SiTe (R3m) / HSE06 hybrid DFT / calculated minimum direct band gap: 0.37 eV